methylated amorphous SiO2 with 2.8 Si-CH3/nm² and 1.4 OH/nm² (model of SiOCH), reaction O-H* + Ru(EtCp)(NC4H4) → O-Ru(EtCp)* + pyrrole (Ru(EtCp)(NC4H4) = (ethylcyclopentadienyl)(pyrrolyl)ruthenium) at a full inhibitor layer of (dimethylamino)trimethylsilane (bound by SiMe3(NMe2) + H* → SiC3H9* + C2H7N; 0.7 per nm²), lateral cell area: 1.45 nm² / optB88-vdW//r2SCAN+rVV10 (remark: not checked against measurements; one patch of a glass that a learned potential made; the slab may have a lower form) / reaction energy to the adsorbed products, relative to the separated reactants 0.02 eV / ΔE, separated reactants → separated products 1.14 eV